Simulation summary

compound, symmetry, method, ε(0), experiment
Co2AlO4, Imma, r2SCAN+U and HSE06, 9, -
Bi2GeO5, Cmc21, r²SCAN, 33, -
BiGeF7, No. 4, r²SCAN, 11, -
CaGeIrO6, No. 163, r2SCAN and HSE06, 15, -
SbBO4, No. 141, r²SCAN, 12, -
Ti2GdO5, No. 55, r2SCAN+U and HSE06, 20, -
Ca3Ga3NbSi2O14, P321, r²SCAN, 25, "static permittivity = 17.5 (langasite type, single crystal, along a, 298 K)"
CuLuSrSe3, No. 63, r²SCAN, 15, -
Ca3ZnGe5O14, P321, r²SCAN, 18, -
BeHg2Te3, No. 36, r2SCAN and r2SCAN+rVV10, 16, -
Al2Ba3P4, No. 62, r2SCAN and r2SCAN+rVV10, 18, -
KSnSb, P63mc, r2SCAN and r2SCAN+rVV10, 12, -
MnZn2SbO6, No. 1, r2SCAN+U and HSE06, 15, -
Al5C3N, No. 194, r²SCAN, 17, -
RuRhSrO6, No. 149, PBEsol+U, 27, -
GaAuO2, No. 166, r²SCAN, 12, -
MoVSrO6, No. 1, r2SCAN+U and HSE06, 19, -
SnSr2O4, No. 64, r²SCAN, 18, -
TlErSe2, R-3m, r2SCAN and r2SCAN+rVV10, 21, -
V3TiO8, No. 1, r2SCAN+U and HSE06, 19, -
AlCdSbSe, No. 160, r2SCAN and r2SCAN+rVV10, 11, -
Ta2Ca3O8, No. 15, r²SCAN, 12, -
Hg2OI, C2/c, r2SCAN and r2SCAN+rVV10, 16, -
NaBO2, No. 167, r²SCAN, 7, -
CeCs2Cl6, No. 164, r2SCAN and r2SCAN+rVV10, 7, -
Re2PbO8, No. 157, r²SCAN, 13, -
MnTiTeO6, P-31c, r2SCAN+U and HSE06, 17, -
Ca2AsI, R-3m, r2SCAN and r2SCAN+rVV10, 11, -
Sr3Ag2Fe2O5Se2, I4/mmm, r2SCAN and PBEsol+U, 28, -
Cs2O2, Immm, r2SCAN and r2SCAN+rVV10, 7, -
SrCo2V2O8, I41cd, r2SCAN+U and HSE06, 13, -
BaKPSe4, No. 62, r2SCAN and r2SCAN+rVV10, 9, -